Calculated properties

ordered Hf0.5Ti0.5S2 (C2/m), atomically thin sheet, 4 ML / SCAN+rVV10 / electron affinity 5.74 eV
Rb2MgCl2I2 (I4/mmm), (100) surface, 12.7 Å film / HSE / electron affinity 1.85 eV
sodium iodate (Pnma), (100) slab, 12.8 Å thick film / HSE / electron affinity 2.88 eV
Pb2SnSSe2 (P-3m1), (11-20) slab, 8.5 Å thick film / r2SCAN+rVV10 / electron affinity 3.44 eV